Computed values

Calculations on monoclinic Ca₈Mg₂Cu (space group C2/m, #12) with DFT-r2SCAN yield a cell volume per atom of 34.7 Å³ per atom.
Calculations on trigonal LaPdSbO₆ (space group P3̄1c, #163) with DFT-r2SCAN yield an EFG Vzz (La) of -12.6 ×10²¹ V/m², a ηQ(La) of 0.00, a La quadrupolar coupling magnitude of 62.7 MHz, a La NQR frequency ν_NQR (highest line) of 13.4 MHz, an EFG Vzz (Sb) of 4.82 ×10²¹ V/m² and a ηQ(Sb) of 0.00.
With DFT-r2SCAN, we obtain for La2Ni7 (space group R-3m) a second-order elastic constant C11 of 197 GPa, a second-order elastic constant C12 of 114 GPa, a second-order elastic constant C13 of 86.3 GPa, a second-order elastic constant C33 of 211 GPa, a second-order elastic constant C44 of 46.9 GPa and a second-order elastic constant C14 of 6.1 GPa.
Calculations on hexagonal ordered SrAgAs₀.₅P₀.₅ (space group P6̄m2, #187) with DFT-r2SCAN yield a mean atoms-in-molecules (AIM) charge on Sr of 1.45 e, a mean atoms-in-molecules (AIM) charge on Ag of -0.23 e, a mean atoms-in-molecules (AIM) charge on As of -1.17 e and a mean atoms-in-molecules (AIM) charge on P of -1.27 e.